zincblende Si₀.₅Ge₀.₅, complex of a C-on-Si substitution and a Si-site vacancy, an ordered alloy, charge +1, spin 1/2, about Cs symmetry, nucleus: Ge with 3 Si at 2.40 to 2.43 Å, 4.16 Å from the atom with the most spin | PBEsol on HSE06 geometries (remark: sensitive to the k-mesh; the isotropic part lacks core polarization) | isotropic ⁷³Ge hyperfine coupling a: -60.0 MHz | axial ⁷³Ge hyperfine coupling b (A∥ = a + 2b): -6.28 MHz
diamond-cubic Ge (Fd-3m), complex of the vacancy and the vacancy, at the measured lattice, charge -3, spin 1/2, about C1 symmetry, nucleus: Ge with 3 Ge at 2.48 to 2.52 Å, 3.29 Å from the atom with the most spin | HSE (remark: probably depends on the cell's size; sensitive to the k-mesh; the isotropic part lacks core polarization) | isotropic ⁷³Ge hyperfine coupling a: -130 MHz | axial ⁷³Ge hyperfine coupling b (A∥ = a + 2b): -6.14 MHz